Simulation summary

## BaCo2P2O8 (P2_1/c)
HSE06 results
computed E_g (direct): 5.06 eV

## Ag8Pd (I4/mmm)
r²SCAN results
ω_p: 7.05 eV
rms Fermi velocity ⟨v_F²⟩^(1/2): 11.5 ×10⁵ m/s
product of resistivity and mean free path: 12.1 ×10⁻¹⁶ Ω m²
smallest intraband plasma frequency: 6.50 eV
maximum Drude plasma frequency: 7.31 eV
ρλ along the most favorable axis: 11.3 ×10⁻¹⁶ Ω m²

## Na3Ba2US6 (C2/m)
r²SCAN+rVV10 results
average Bader charge of Na: 0.86 e
average Bader charge of Ba: 1.46 e
average Bader charge of U: 2.20 e
average Bader charge of S: -1.28 e

## AgRhCl6 (C2/m)
HSE06 results
computed E_g (direct): 0.44 eV
computed band-gap energy (incl. SOC): 0.20 eV
computed minimum vertical band gap in the presence of SOC: 0.43 eV